MACE-MPA-0 (machine-learned potential) gives NaLiH8N6C6O8 (P1) (remark: doubtful: it includes the strain energy of another functional's geometry) an energy of mixing from NaH4N3C3O4 and LiH4N3C3O4 in the P-1 structure of 3.783 meV/atom.